DFT results

r2SCAN predicts that MnPd2Pt2Ni3 (space group I4mm) (1 + 1 superlattice) has a density of states within about 0.4 eV of the Fermi level of 0.857 states/eV per atom, a spin polarisation near the Fermi level of -54.07 % and a largest spin moment on one atom of 3.898 μB.